r2SCAN meta-GGA predicts that Rb2SnO3 (Cmcm) has a ΔE(VB1–VB2) of 0.08 eV.
r2SCAN meta-GGA gives CaHoCuSe2S (Cmcm) a distance between the nearest copper and sulfur atoms of 2.37 angstrom, a distance between the nearest copper and selenium atoms of 2.44 angstrom, a distance between the nearest holmium and sulfur atoms of 2.76 angstrom and a distance between the nearest calcium and sulfur atoms of 2.89 angstrom.
r2SCAN meta-GGA gives monoclinic Tl3CeF7 (Cm) a volume per atom of 20.1 A^3/atom.
r2SCAN meta-GGA gives Ba2Pd6AlAs (R-3m) a reflectance at a wavelength of 450 nm of 51 %, a reflectance at a wavelength of 550 nm of 51 %, a reflectance at a wavelength of 633 nm of 49 % and a reflectance at a wavelength of 650 nm of 48 %.